Simulation summary

Al$_2$Lu$_5$YO$_2$ (#139) by DFT (PBEsol) → formation energy from the elements -1.37 eV per atom
Zn$_4$CaS$_5$ (#119) by DFT (r2SCAN) → formation energy from the elements -1.19 eV per atom
Ta$_2$Nb$_5$ (#166) by hybrid DFT (HSE06) (remark: doubtful: it includes the strain energy of another functional's geometry) → formation energy from the elements 0.00 eV per atom
CsKSe (F-43m) by DFT (PBEsol) → formation energy from the elements -1.06 eV per atom
Mg4GeS5 (I4) by PET-OMAD-S (machine-learned potential) → formation energy from the elements -1.24 eV per atom
B$_2$Al$_4$N$_3$As$_3$ (#156) by vdW-DF2 → formation energy from the elements -0.35 eV per atom
HfVSi2C4 (P3m1) by TPSS (remark: doubtful: it includes the strain energy of another functional's geometry) → formation energy from the elements -0.11 eV per atom
BaSbO$_2$Cl (#63) by GAM → formation energy from the elements -2.00 eV per atom
CeAgO (P4/nmm) by DFT (r2SCAN) → formation energy from the elements -2.07 eV per atom
PtIrMoW (#47) by PET-OMat-S (machine-learned potential) → formation energy from the elements -0.28 eV per atom
MoPt$_3$Se$_2$Te$_6$ (#156) by DFT-LDA → formation energy from the elements -0.12 eV per atom
PtNbTi$_2$ (#225) by AM05 → formation energy from the elements -0.56 eV per atom
InIrLi$_2$ (#216) by DFT (PBEsol) → formation energy from the elements -0.25 eV per atom
TiReSn2S8 (C2/m) by DFT-LDA → formation energy from the elements -0.76 eV per atom
LuSbS4 (C2/c) by DFT (r2SCAN) → formation energy from the elements -0.95 eV per atom
digallium triselenide (#8) by DFT (PBEsol) → formation energy from the elements -0.55 eV per atom; vs experiment: Ga2Se3 (cubic, F-43m): formation enthalpy -408.8 kJ/mol (298 K)
AlZnCuY (#160) by PET-MAD-S 1.6 (machine-learned potential) → formation energy from the elements -0.41 eV per atom
Li2TiO3 (Imm2) by TM → formation energy from the elements -2.73 eV per atom; vs experiment: Li2TiO3 (C2/c): formation enthalpy -1670.7 kJ/mol, or -2.8859 eV/atom (298.15 K)
CuAgLa$_2$ (#123) by DFT (PBEsol) → formation energy from the elements -0.15 eV per atom
Ac$_2$MgO$_4$ (#139) by DFT-LDA → formation energy from the elements -3.55 eV per atom
HgCd$_2$SeTe$_2$ (#156) by revTPSS → formation energy from the elements -0.31 eV per atom
BiMgAu (#166) by DFT (PBEsol) → formation energy from the elements -0.30 eV per atom
CuZnBa$_4$O$_6$ (#12) by r2SCAN+rVV10 → formation energy from the elements -2.32 eV per atom
TaWS2Te2 (P3m1) by hybrid DFT (HSE06) (remark: doubtful: it includes the strain energy of another functional's geometry) → formation energy from the elements -0.58 eV per atom